Computed values

crystal & symmetry & system & functional & change in relaxation volume upon pair formation [Å³] & largest shift in position of any host atom [Å] & Mn Bader charge [e] & d$_{min}$(Mn-Mo) [Å] & distance of the manganese atom from its nominal lattice position [Å] & N Bader charge [e] \\
\hline
Mo & Im-3m & Mn-N pair (Mn on Mo's site and interstitial N), 108-site supercell, 1.85 Å apart, sharing 4 host neighbours, N beside 5 Mo & r²SCAN & -2.5 & 0.30 & 0.32 & 2.60 & 0.37 & -1.50 \\